Computed values

Q: What does r²SCAN give for RhPt (R-3m) (remark: −2.27 eV on another face)?
A: The ΔE_CO* (r2SCAN) is -2.05 eV.

Q: What does r²SCAN give for RuBe$_{4}$Zn (111) (#216) (slab: large)?
A: The ΔE_CO* (r2SCAN) is -2.122 eV.